Within r2SCAN meta-GGA, ZnPbSn2Te4 (#10) is found to have a mean density of states in a window of roughly ±0.2 eV centred on EF of 0.156 states/eV per atom.
ZnAs2 (#164) (cell parameters taken from HgAs2) was studied in LDA+SOC, where its mean density of states in a window of roughly ±0.2 eV centred on EF equals 0.317 states/eV per atom and its mean Fermi velocity ⟨vF⟩ equals 8.293 10⁵ m/s.
Within r2SCAN meta-GGA, ZrTaTi2Ge2 (P4mm) is found to have a mean density of states in a window of roughly ±0.2 eV centred on EF of 0.677 states/eV per atom.
Within HISS, NbV2Zn3 (#12) (cell parameters taken from NbV2Al3) is found to have a mean density of states in a window of roughly ±0.2 eV centred on EF of 0.460 states/eV per atom.
CoCuAl (#129) was studied in GGA-PBEsol, where its mean density of states in a window of roughly ±0.2 eV centred on EF equals 0.721 states/eV per atom, its near-EF spin polarization equals -54.08 %, its polycrystalline shear modulus in the Voigt-Reuss-Hill approximation equals 71.14 GPa, its Young's modulus (Voigt–Reuss–Hill average) equals 186.7 GPa, its stiffness matrix element C11 equals 199.4 GPa and its stiffness matrix element C12 equals 153.9 GPa.
Within rev-vdW-DF2, Y2ZnIn (#38) is found to have a mean density of states in a window of roughly ±0.2 eV centred on EF of 1.064 states/eV per atom and a mean Fermi velocity ⟨vF⟩ of 2.659 10⁵ m/s.
SrScPd2Al (#119) was studied in GGA-PBEsol, where its mean density of states in a window of roughly ±0.2 eV centred on EF equals 0.677 states/eV per atom, its polycrystalline shear modulus in the Voigt-Reuss-Hill approximation equals 23.80 GPa, its Young's modulus (Voigt–Reuss–Hill average) equals 64.77 GPa, its stiffness matrix element C11 equals 100.6 GPa, its stiffness matrix element C12 equals 66.65 GPa and its stiffness matrix element C13 equals 62.34 GPa.
ScAlSi (#63) was studied in r2SCAN meta-GGA, where its mean density of states in a window of roughly ±0.2 eV centred on EF equals 0.291 states/eV per atom, its polarization-averaged intraband plasma energy equals 4.189 eV and its direction-averaged resistivity scaling figure of merit (ρ0λ) equals 18.33 10⁻¹⁶ Ω m².